{"formula": "KNaAu2O4", "sg": "P-1", "xc": "r2SCAN+rVV10", "theoretical density [g/cm^3]": 7.48, "crystal binding energy relative to isolated atoms [eV atom⁻¹]": 3.54}
{"formula": "orthorhombic TbCr₂B₆", "sg": "Immm", "xc": "DFT (PBE)", "theoretical density [g/cm^3]": 6.58, "E_hull (compound itself excluded from the hull) [meV per atom]": 5, "density of states at the Fermi energy [per eV per atom]": 0.46}
{"formula": "CdI2-type magnesium bromide", "xc": "vdW-DF3-opt2", "theoretical density [g/cm^3]": 3.87, "E_hull (compound itself excluded from the hull) [meV per atom]": -840, "experimental value": "density = 3.722 g/cm³ (observed density)"}
{"formula": "hexagonal LuBr₃ (lutetium bromide)", "sg": "P6₃/mmc", "xc": "r2SCAN+D4", "theoretical density [g/cm^3]": 2.47, "E_hull (compound itself excluded from the hull) [meV per atom]": 148, "experimental value": "LuBr3 (rhombohedral, R-3): density = 5.17 g/cm³"}
{"formula": "monoclinic Pb₂HgF₆", "sg": "P2₁/c", "xc": "DFT (PBEsol)", "theoretical density [g/cm^3]": 8.21}
{"formula": "Nb3Mo3Os2", "sg": "R32", "xc": "DFT (r2SCAN)", "theoretical density [g/cm^3]": 12.15, "E_hull (compound itself excluded from the hull) [meV per atom]": 60, "crystal binding energy relative to isolated atoms [eV atom⁻¹]": 6.74, "density of states at the Fermi energy [per eV per atom]": 0.74}
{"formula": "Rb3TaSe5", "sg": "P63/m", "xc": "r2SCAN+rVV10", "theoretical density [g/cm^3]": 5.09, "E_hull (compound itself excluded from the hull) [meV per atom]": 68, "crystal binding energy relative to isolated atoms [eV atom⁻¹]": 3.84, "density of states at the Fermi energy [per eV per atom]": 0.49}
{"formula": "trigonal Zr₃Ta₅V₁₆", "sg": "P3m1", "xc": "DFT (r2SCAN)", "theoretical density [g/cm^3]": 8.93, "E_hull (compound itself excluded from the hull) [meV per atom]": 47, "crystal binding energy relative to isolated atoms [eV atom⁻¹]": 5.52, "density of states at the Fermi energy [per eV per atom]": 1.35}
{"formula": "rhombohedral U₂Zr₂C₃N", "sg": "R3̄m", "xc": "DFT (r2SCAN)", "theoretical density [g/cm^3]": 10.47, "E_hull (compound itself excluded from the hull) [meV per atom]": 23, "crystal binding energy relative to isolated atoms [eV atom⁻¹]": 7.18, "density of states at the Fermi energy [per eV per atom]": 0.80}
{"formula": "KAlAs2S5", "sg": "C2", "xc": "r2SCAN+rVV10", "theoretical density [g/cm^3]": 2.63, "E_hull (compound itself excluded from the hull) [meV per atom]": 29, "crystal binding energy relative to isolated atoms [eV atom⁻¹]": 3.66}
{"formula": "Ba3InO4Cl", "sg": "P-43m", "xc": "DFT (r2SCAN)", "theoretical density [g/cm^3]": 5.12, "E_hull (compound itself excluded from the hull) [meV per atom]": 213, "crystal binding energy relative to isolated atoms [eV atom⁻¹]": 4.77}
{"formula": "orthorhombic AgFe₂OF₅", "sg": "Amm2", "xc": "r2SCAN+U", "theoretical density [g/cm^3]": 4.71}
{"formula": "tetragonal RbAgF₄", "sg": "I4/mcm", "xc": "DFT (r2SCAN)", "theoretical density [g/cm^3]": 4.08, "crystal binding energy relative to isolated atoms [eV atom⁻¹]": 3.10}
{"formula": "hexagonal BaPtS₃", "sg": "P6₃/mmc", "xc": "r2SCAN+rVV10", "theoretical density [g/cm^3]": 6.11, "crystal binding energy relative to isolated atoms [eV atom⁻¹]": 4.70}
{"formula": "cubic Ni₂CuZn", "sg": "Fm3̄m", "xc": "DFT (r2SCAN)", "theoretical density [g/cm^3]": 9.14, "E_hull (compound itself excluded from the hull) [meV per atom]": 22, "crystal binding energy relative to isolated atoms [eV atom⁻¹]": 3.77, "density of states at the Fermi energy [per eV per atom]": 0.23}
{"formula": "cubic CeIr₆Sb", "sg": "Fm3̄m", "xc": "DFT (r2SCAN)", "theoretical density [g/cm^3]": 18.27, "E_hull (compound itself excluded from the hull) [meV per atom]": 209, "crystal binding energy relative to isolated atoms [eV atom⁻¹]": 6.36, "density of states at the Fermi energy [per eV per atom]": 0.42}
{"formula": "orthorhombic Ti₂SiO₆", "sg": "Fdd2", "xc": "DFT (r2SCAN)", "theoretical density [g/cm^3]": 3.60, "E_hull (compound itself excluded from the hull) [meV per atom]": 136, "crystal binding energy relative to isolated atoms [eV atom⁻¹]": 6.54}
{"formula": "orthorhombic NaAgO₂", "sg": "Cmcm", "xc": "DFT (r2SCAN)", "theoretical density [g/cm^3]": 4.71, "crystal binding energy relative to isolated atoms [eV atom⁻¹]": 3.15}
{"formula": "orthorhombic RbFeZnAs₂", "sg": "Cmme", "xc": "r2SCAN+rVV10", "theoretical density [g/cm^3]": 5.12, "crystal binding energy relative to isolated atoms [eV atom⁻¹]": 3.16}
{"formula": "tetragonal EuBeSi", "sg": "I4₁md", "xc": "DFT (r2SCAN)", "theoretical density [g/cm^3]": 5.42, "crystal binding energy relative to isolated atoms [eV atom⁻¹]": 3.95, "density of states at the Fermi energy [per eV per atom]": 0.90}
{"formula": "tetragonal ScTaGa", "sg": "P4/nmm", "xc": "DFT (PBE)", "theoretical density [g/cm^3]": 8.36, "E_hull (compound itself excluded from the hull) [meV per atom]": 23, "crystal binding energy relative to isolated atoms [eV atom⁻¹]": 5.34, "density of states at the Fermi energy [per eV per atom]": 0.47}
{"formula": "hexagonal Ca₅CdSn₃", "sg": "P6₃/mcm", "xc": "DFT (r2SCAN)", "theoretical density [g/cm^3]": 4.21, "E_hull (compound itself excluded from the hull) [meV per atom]": 67, "crystal binding energy relative to isolated atoms [eV atom⁻¹]": 3.01, "density of states at the Fermi energy [per eV per atom]": 0.65}
{"formula": "hexagonal Re₃OsN", "sg": "P6₃mc", "xc": "DFT (r2SCAN)", "theoretical density [g/cm^3]": 20.11, "E_hull (compound itself excluded from the hull) [meV per atom]": 12, "crystal binding energy relative to isolated atoms [eV atom⁻¹]": 7.19, "density of states at the Fermi energy [per eV per atom]": 0.36}
{"formula": "Mg3W2B10", "sg": "Cmmm", "xc": "DFT (PBE)", "theoretical density [g/cm^3]": 6.78, "E_hull (compound itself excluded from the hull) [meV per atom]": -42, "crystal binding energy relative to isolated atoms [eV atom⁻¹]": 5.84, "density of states at the Fermi energy [per eV per atom]": 0.22}